Computed values

| Crystal | Symmetry | Functional | Result |
|---|---|---|---|
| PdO2 | Pnma | HSE06 | computed minimum direct energy gap 2.25 eV |
| Al4GaP5 | Cmc2_1 | HSE06 | computed minimum direct energy gap 2.58 eV; computed E_g (with SOC) 2.51 eV; calculated density 2.69 g/cm^3; formation energy ΔE_cp relative to the most competing phases 7 meV atom⁻¹ |